Compound, Theory, Remark, Result
isolated Cu adatom on Ru(0001) whose top layer contains Ni at a fraction of 1/4, r²SCAN+rVV10, not checked against measurements; the program warned about an electronic state; the added element's arrangement is assumed, hopping diffusion barrier E_hop along the lowest-barrier direction 0.157 eV
Mo adatom on W(211), RPBE, the same calculation in r2SCAN+rVV10 missed its lab check on barriers, "hopping diffusion barrier E_hop along the lowest-barrier direction 0.736 eV; Ed (hopping, second easiest direction) 2.555 eV; exchange diffusion barrier with a surface atom 1.814 eV"
Rh adatom on Ta(110), RPBE, the same calculation in r2SCAN+rVV10 missed its lab check on barriers, hopping diffusion barrier E_hop along the lowest-barrier direction 0.592 eV
a single Mo adatom on Cu(111), r²SCAN+rVV10, this method missed its lab check on barriers, hopping diffusion barrier E_hop along the lowest-barrier direction 0.021 eV
isolated W adatom on 2 ML of pseudomorphic W on Mo(110), RPBE, not checked against measurements; the added element's arrangement is assumed, hopping diffusion barrier E_hop along the lowest-barrier direction 0.903 eV